First-principles data

formula, case, functional, remark, result
the reaction cyclo[C(CH2CH3)CHCH(O)CHCHCH]* + O* → cyclo[C(CHCH3)CHCH(O)CHCHCH]* + OH* on Mo(111), -, RPBE//rev-vdW-DF2, not checked against measurements, reaction energy (each species adsorbed separately) 0.16 eV
(0001) surface of ruthenium carrying 6.0 Cl per nm² on the terrace, "etch step *RuOCl + *Cl → RuOCl2(g) (the Ru is an adatom, and takes Cl from the terrace), lateral cell area of 1.01 nm²", rev-vdW-DF2//r2SCAN+rVV10, not checked against measurements; its electronic state is in doubt; the open-shell product is less sure, reaction energy (to the separated products) 3.97 eV; desorption energy of the gaseous product 4.02 eV